Simulation summary

PBEsol ΔSCF on r2SCAN+rVV10 geometries run on wurtzite ZnO(10-10) fluorinated to 11.9 F/nm², surface Zn atom (bonded to 3 F and O, and to F of the adsorbate; 1.2 Å below the adsorbate-free surface's top heavy atom) beside reacted NF3 (split into NO (with O from the slab, with no bond to the surface) and 3 × F (on Zn)), at a coverage of 0.75/nm² (remark: its lab check passed, but had no case like this; the surface is metastable, as it has a lower form; other products may be lower) finished: EB(Zn 2p3/2) − EB(substrate Zn 2p3/2) = 0.53 eV